DFT results

cubic Y2O3 [Ia-3], Al on Y's site, charge 0, C2 symmetry, local vibrational mode: the only one found about its light atoms, mostly of atoms other than the defect's Al by r2SCAN meta-GGA (remark: may lie within the host's longitudinal optical band) -> mode kinetic energy fraction on O at 1.85 Å from the defect Al atom (higher value of 2 such neighbors) 0.14, KE(O)/KE(mode) for O at 1.85 Å from defect Al (lower ratio of 2 such atoms) 0.13, squared amplitude of the normalized mass-weighted eigenvector on a nearby O atom (larger value of 2 such atoms) 0.12, fractional contribution of a nearby oxygen atom to the kinetic energy of the mode (lesser of 2 such contributions) 0.12, mode kinetic energy fraction on the defect Al 0.08
wurtzite GaN [P63mc], Ga vacancy paired with a S-on-N substitution (V_Ga–S_N), charge -2, Cs symmetry, local vibrational mode: the 4th highest of 4, in a phonon gap by r2SCAN meta-GGA -> mode kinetic energy fraction on the defect S 0.43, fractional contribution to the mode kinetic energy from a Ga neighbour 2.26 Å away from the S of the defect 0.17, fraction of the mode's kinetic energy on a Ga atom 2.24 Å from the defect's S atom (larger fraction of 2 such atoms) 0.11, squared amplitude of the normalised mass-weighted eigenvector on a Ga atom 2.24 Å from the defect S, smaller of 2 such values 0.09, inclination to the c axis of the motion of the sulfur atom in the defect 57 deg
zinc-blende TeZn, Al-on-Zn substitution paired with an Al-on-Zn substitution (Al_Zn–Al_Zn), charge 0, Cs symmetry, local vibrational mode: the 3rd highest of 5 by r2SCAN meta-GGA -> fractional contribution to the mode's kinetic energy from the defect's other aluminum atom 0.87, fraction of the mode's kinetic energy on a Te atom 2.66 Å from the defect's Al atom (larger fraction of 2 such atoms) 0.05, squared amplitude of the normalised mass-weighted eigenvector on a Te atom 2.66 Å from the defect Al, smaller of 2 such values 0.05, angle between ⟨110⟩ and the displacement of the other of the two Al atoms in the defect 0 deg
cubic O3Sc2 [Ia-3], interstitial H atom paired with the Sc vacancy (H_i–V_Sc), charge -2, C1 symmetry, local vibrational mode: the 2nd highest of 3, a bend or wag of H across its bond to O by r2SCAN meta-GGA -> mode kinetic energy fraction on the defect H 0.94, modal KE fraction (O neighbour, 0.98 Å from defect H) 0.03, angle between ⟨110⟩ and the displacement of the defect H atom 4 deg
cubic AlAs, O-on-As substitution paired with an O-on-As substitution (O_As–O_As), charge +2, C2v symmetry, local vibrational mode: the 7th highest of 10 found about its light atoms, in a phonon gap by r2SCAN meta-GGA (remark: further local modes may be missing) -> fractional contribution to the mode's kinetic energy from the defect's other oxygen atom 0.23, mode kinetic energy fraction on one of the two defect O atoms 0.22, mode KE fraction on one nearby As 0.08, proportion of the vibrational mode's kinetic energy carried by an Al neighbour 1.94 Å away from the O of the defect (greatest share of 4 such neighbours) 0.08, fraction of the mode's kinetic energy on an Al atom 1.94 Å from the defect's O (2nd largest fraction among 4 such atoms) 0.07, KE(Al)/KE(mode) for Al at 1.94 Å from defect O (3rd highest ratio of 4 such atoms) 0.07
cubic InP [F-43m], In vacancy paired with antisite P on the In sublattice (V_In–P_In), charge -1, Cs symmetry, local vibrational mode: the 2nd highest of 10 found about its light atoms by r2SCAN meta-GGA (remark: further local modes may be missing) -> mode kinetic energy fraction on the defect P 0.58, kinetic-energy fraction of the mode carried by the higher-contributing of 2 P atoms 2.29 Å from the defect's P 0.13, fraction of the mode's kinetic energy on a P atom 2.29 Å from the defect P (smaller fraction of 2 such atoms) 0.09, fractional contribution to the mode kinetic energy from one P neighbor 2.19 Å from the defect's P 0.06, fractional contribution to the mode kinetic energy from one P neighbor 2.28 Å from the defect's P 0.05, angle between ⟨110⟩ and the displacement of the defect P atom 9 deg
diamond-cubic Ge [Fd-3m], P on a lattice site paired with P on a lattice site (P_Ge–P_Ge), at the measured lattice, charge 0, D3d symmetry, local vibrational mode: the highest of 2, shared by the defect's P and P, 2-fold degenerate by r2SCAN meta-GGA (remark: the cell may be too small; may depend on the cell's size and k-points) -> mode kinetic energy fraction on one of the two defect P atoms 0.41, fractional contribution to the mode's kinetic energy from the defect's other phosphorus atom 0.35, largest single-atom fractional contribution to the mode kinetic energy among the 6 Ge neighbors 2.35 Å away from the P of the defect 0.04, kinetic energy fraction of the mode localized on the 2nd largest contributor of the 6 Ge neighbors at 2.35 Å from the defect P 0.04, mode KE fraction on one Ge at 2.35 Å from defect P (3rd highest of 6 values) 0.04, fraction of the mode's kinetic energy on a Ge atom 2.35 Å from the defect's P atom (4th largest fraction among 6 such atoms) 0.03
HfO2 [Pca21], Mg on Hf's site next to interstitial H, charge -1, C1 symmetry, local vibrational mode: the highest of 2, mainly a stretch of O-H by r2SCAN meta-GGA -> mode kinetic energy fraction on the defect H 0.94, modal KE fraction (O neighbour, 0.97 Å from defect H) 0.06